Simulation summary

Rh(111) (clean surface), surface Rh atom (bonded to 9 Rh, and to 2 C of the adsorbate; 0.2 Å above the adsorbate-free surface's top heavy atom; one of 2 alike) beside the adsorbed product of the step RuCp2 → Ru(C5H5)* + C5H5*, θ = 1.01 nm⁻² by r2SCAN on r2SCAN+rVV10 geometries (remark: the product may have lower forms) -> Bader charge of Rh (ground state) 0.07 e, Bader charge of Rh (with the core hole, counting its charge) -0.06 e
one Rh atom on a free-standing pristine WS$_{2}$ monolayer with the trigonal prismatic 1H structure, where the atom settles on the sheet by r2SCAN+rVV10 -> Bader charge of Rh 0.25 e, Hirshfeld moment of Rh 0.71 μB, net spin moment 1 μB, shortest Rh-S distance 2.25 Å, shortest Rh-W distance 2.73 Å
h-BN monolayer, free-standing, with a 21.8° tilt grain boundary of 5- and 7-membered rings with like-atom N-N bonds, and one Rh atom, initial adsorption site, atom arriving from below by r2SCAN+rVV10 -> Bader charge of Rh 0.66 e, Hirshfeld moment of Rh 0.86 μB, net spin moment 1 μB, shortest Rh-N distance 1.90 Å
Ti-site Rh in amorphous Ru$_{50}$Ti$_{50}$, mean of the per-site values by r2SCAN (remark: a learned potential made the glass) -> Bader charge of Rh -0.84 e, Bader volume of Rh 17.7 Å³, magnetic moment of Rh 0.0 μB, distance from Rh to its nearest atom 2.41 Å
Rh-atom interstitial in amorphous SiCN:H film material with hydrogen concentration of 39 at.%, in the +1 charge state, mean over the most stable site of each cell by r2SCAN (remark: the glass is a bond-switching model) -> Bader charge of Rh -0.24 e, net spin moment 0 μB
an extra Rh atom in hydrogenated amorphous silicon nitride (SiN:H) with 20% H, charge +1, mean over cells' lowest sites by r2SCAN (remark: the glass is a bond-switching model) -> Bader charge of Rh -0.21 e, net spin moment 0 μB
lone Rh adatom on suspended monolayer graphene with a Stone-Wales defect, where the atom settles on the sheet by r2SCAN+rVV10 (remark: the atom heals the defect) -> Bader charge of Rh 0.33 e, Hirshfeld moment of Rh 0.86 μB, net spin moment 1 μB, shortest Rh-C distance 2.28 Å
single Rh atom on S-deficient freestanding monolayer 1H-MoS$_{2}$, one S atom removed from the top surface, where the adatom comes to rest after approaching the upper face by r2SCAN+rVV10 -> Bader charge of Rh -0.08 e, Hirshfeld moment of Rh 0.83 μB, net spin moment 1 μB, shortest Rh-Mo distance 2.55 Å